When SnMg2Li6Se6 (space group R-3, No. 148) (carriers: holes) is calculated with HSE06 with spin-orbit coupling where it matters, averaged at 300 K, over all directions, the average hole effective mass (HSE06) is 1.11 m_e.
When stibnite-type Bi2S3 (carriers: holes) is calculated with HSE06 with spin-orbit coupling where it matters, averaged at 300 K, the average hole effective mass (HSE06) is 1.42 m_e.
When Sr5Sb2O2 (space group Ima2, No. 46) is calculated with HSE06 with spin-orbit coupling where it matters, averaged at 300 K, over all directions, the average hole effective mass (HSE06) is 0.37 m_e.
We ran HSE06 with spin-orbit coupling where it matters, averaged at 300 K, over all directions on Ga3AlSb2As2 (space group P-4m2) (carriers: holes) and found that its average hole effective mass (HSE06) is 0.23 m_e.
We ran HSE06 with spin-orbit coupling where it matters, averaged at 300 K, over all directions on SiC (space group Pbca, No. 61) (carriers: both) and found that its average hole effective mass (HSE06) is 0.84 m_e. Experimentally, SiC (alpha, wurtzite, P63mc) has a hole mass of 1 m_e (300 K).
When Mo2HfO8 (space group P-3m1, No. 164) is calculated with HSE06 with spin-orbit coupling where it matters, averaged at 300 K, over all directions, the average hole effective mass (HSE06) is 4.76 m_e.
When ordered GeTe0.75Se0.25 (space group P2/c, No. 13) is calculated with HSE06 with spin-orbit coupling where it matters, averaged at 300 K, over all directions, the average hole effective mass (HSE06) is 0.10 m_e.
When chalcopyrite AlAgSe2 (space group I-42d, No. 122) (carriers: both) is calculated with HSE06 with spin-orbit coupling where it matters, averaged at 300 K, the average hole effective mass (HSE06) is 0.93 m_e.
When HgAg3PO4 (space group C2, No. 5) (carriers: holes) is calculated with HSE06 with spin-orbit coupling where it matters, averaged at 300 K, over all directions, the average hole effective mass (HSE06) is 0.22 m_e.
When GeH (space group P-3m1) is calculated with HSE06 with spin-orbit coupling where it matters, averaged at 300 K, the average hole effective mass (HSE06) is 0.25 m_e.
When AlGe2Te (space group P-3m1, No. 164) (carriers: both) is calculated with HSE06 with spin-orbit coupling where it matters, averaged at 300 K, over all directions, the average hole effective mass (HSE06) is 0.32 m_e.
When AuPbF5 (space group C2/c, No. 15) is calculated with HSE06 with spin-orbit coupling where it matters, averaged at 300 K, the average hole effective mass (HSE06) is 2.08 m_e.
When AlSiP (space group P3m1, No. 156) is calculated with HSE06 with spin-orbit coupling where it matters, averaged at 300 K, over all directions, the average hole effective mass (HSE06) is 0.58 m_e.
We ran HSE06 with spin-orbit coupling where it matters, averaged at 300 K, over all directions on GeS2 (space group C2/c) (carriers: holes) and found that its average hole effective mass (HSE06) is 1.19 m_e.
We ran HSE06 with spin-orbit coupling where it matters, averaged at 300 K, over all directions on Re2CdO8 (space group P-3m1, No. 164) and found that its average hole effective mass (HSE06) is 3.76 m_e.
We ran HSE06 with spin-orbit coupling where it matters, averaged at 300 K, over all directions on MgSi8C8 (space group R-3m, No. 166) and found that its average hole effective mass (HSE06) is 0.94 m_e.
When Hg3TeI4 (space group Cc, No. 9) is calculated with HSE06 with spin-orbit coupling where it matters, averaged at 300 K, over all directions, the average hole effective mass (HSE06) is 1.14 m_e.
When Y2AsN3 (space group Cm, No. 8) is calculated with HSE06 with spin-orbit coupling where it matters, averaged at 300 K, over all directions, the average hole effective mass (HSE06) is 0.72 m_e.
We ran HSE06 with spin-orbit coupling where it matters, averaged at 300 K on PbTlF3 (space group Pnma, No. 62) (carriers: both) and found that its average hole effective mass (HSE06) is 0.57 m_e.
When MgIn2N2 (space group R-3m) is calculated with HSE06 with spin-orbit coupling where it matters, averaged at 300 K, the average hole effective mass (HSE06) is 0.53 m_e.
We ran HSE06 with spin-orbit coupling where it matters, averaged at 300 K, over all directions on Rh2O3(II) (carriers: holes) and found that its average hole effective mass (HSE06) is 2.93 m_e.
We ran HSE06 with spin-orbit coupling where it matters, averaged at 300 K, over all directions on RhSCl (space group P6_3mc, No. 186) and found that its average hole effective mass (HSE06) is 2.59 m_e.
When SnBaO2 (space group P2_1/c, No. 14) is calculated with HSE06 with spin-orbit coupling where it matters, averaged at 300 K, over all directions, the average hole effective mass (HSE06) is 0.84 m_e.
We ran HSE06 with spin-orbit coupling where it matters, averaged at 300 K on MgCd2As2 (space group P-3m1) (carriers: holes) and found that its average hole effective mass (HSE06) is 0.64 m_e.